Calculations on the (010) surface of Co-Sn compound CoSn4 (Ccce) (5.7 Å film) with r2SCAN (remark: doubtful: this method may have relaxed the cell to another structure than the given one) yield a specific surface energy of 0.56 J m-2.

Calculations on the (101) surface of barium copper bismuth oxide Ba2Cu3BiO6 (P4/mmm) (11.0 Å film) with TM (remark: doubtful: it includes the strain energy of another functional's geometry) yield a specific surface energy of 0.91 J m-2.

With PET-OMat-S (machine-learned potential), we obtain for the (11-20) surface of Pt-Au compound PtAu3 (R-3m) (8.5 Å film) a specific surface energy of 1.13 J m-2.

With PBEsol, we obtain for the FeSbTe(001) surface (P2_1/c) (5.9 Å film) a specific surface energy of 0.75 J m-2.

With PBEsol, we obtain for the (11-20) surface of MgZnGa (P-6m2) (13.0 Å film) a specific surface energy of 0.92 J m-2.

With BEEF-vdW, we obtain for the (010) surface of BeZnS2 (Cm) (9.0 Å film) (remark: doubtful: it includes the strain energy of another functional's geometry) a specific surface energy of 0.53 J m-2.

Calculations on the La4SSe5(100) surface (Immm) (8.6 Å film) with PBEsol yield a specific surface energy of 0.74 J m-2.

With r2SCAN, we obtain for the (100) surface of Rh5Ge3 (Pbam) (10.8 Å film) a specific surface energy of 1.57 J m-2.

With PBEsol, we obtain for the (10-11) surface of Ta-Mo compound Ta4Mo (R-3m) (11.5 Å film) a specific surface energy of 3.12 J m-2.

With AM05, we obtain for the (100) surface of Y-Pt-Bi compound Y2Pt2Bi (P4/mbm) (3.9 Å film) (remark: doubtful: it includes the strain energy of another functional's geometry) a specific surface energy of 1.40 J m-2.

Calculations on the (100) surface of Ni-Al compound NiAl2 (I4/mmm) (4.0 Å film) with PBEsol yield a specific surface energy of 1.62 J m-2.

With PBEsol, we obtain for the CdHgOSe(100) surface (Pca2_1) (13.4 Å film) a specific surface energy of 0.36 J m-2.

Calculations on the Ra2AsI(11-20) surface (R-3m) (9.8 Å film) with HSE06 yield a specific surface energy of 0.47 J m-2.

Calculations on the (110) surface of strontium palladium copper arsenide Sr2PdCuAs4 (Amm2) (7.9 Å film) with vdW-DF-cx (remark: doubtful: it includes the strain energy of another functional's geometry) yield a specific surface energy of 0.98 J m-2.

Calculations on the stannite Cu2HgSiTe4(100) surface (I-42m) (6.1 Å film) with SevenNet-0 (machine-learned potential) yield a specific surface energy of 0.30 J m-2.

Calculations on the (010) surface of CuGeNO (Pmc21) (20.2 Å film) with SOGGA (remark: doubtful: it includes the strain energy of another functional's geometry) yield a specific surface energy of 1.45 J m-2.